Simulation summary

Calculations on Ru substituting for Cu at the Σ5 (310)[001] symmetric tilt grain boundary in fcc Cu (one Ru atom per 0.20 nm² of boundary, pulled along its normal at 0 K with the lateral lattice held, 40-site bicrystal 3.6 Å across at its narrowest with boundaries 12 Å apart, strain counted from the clean bicrystal's length, tension positive) with r2SCAN yield a normal traction at 0% strain of 0.8 GPa, a normal traction at 3% strain of 6.1 GPa, a normal traction at 6% strain of 10.4 GPa, a normal traction at 9% strain of 13.9 GPa, a normal traction at 12% strain of 16.7 GPa and a normal traction at 15% strain of 17.8 GPa.